Crystal  Symmetry  Theory  Crystal density [g/cm^3]  E_hull (compound itself excluded from the hull) [meV atom⁻¹]  Cohesive energy E_c [eV atom⁻¹]
NbKCl₆  #146  r²SCAN+rVV10  2.48  20  3.72